crystal; system; functional; remark; kinetic energy of the departing fragment along the normal (at 293.36 fs) [eV]; kinetic energy of the departing fragment along the normal (at 351.57 fs) [eV]; kinetic energy of the departing fragment along the normal (at 439.08 fs) [eV]; kinetic energy of the departing fragment along the normal (at 550.73 fs) [eV]; kinetic energy of the departing fragment along the normal (at 613.55 fs) [eV]
amorphous HfO2 with 6.7 OH per nm², then modified (OH replaced by Cl: 1.7 per nm²); recoil ejection of Hf from the surface, kick along the outward normal to the Hf atom, which has 6 Hf-O and 1 Hf-Cl bonds to the surface and lies 3.57 Å below the highest atom, 1.19 nm² cell at 0 K, one trajectory after a recoil of 12.68 eV, the departing fragment being the kicked atoms with any ligands that hung on them, less any that have broken away; r²SCAN molecular dynamics; "may be off, as the trajectory didn't conserve energy well; a learned potential made the glass"; 0.86; 0.61; 0.16; 0.60; 0.62